First-principles data

individual molybdenum atom adsorbed on Cu(100) with 1/4 ML of molybdenum embedded in the first atomic layer by DFT (PBEsol) (remark: the added element's arrangement is assumed) → energy change on exchange with a surface atom -0.923 eV